Computed values

HSE06 run on BaNiO₅Y₂ (100) surface (space group #71), 7.5 Å film (remark: not the ground state) finished: surface energy = 1.17 J/m²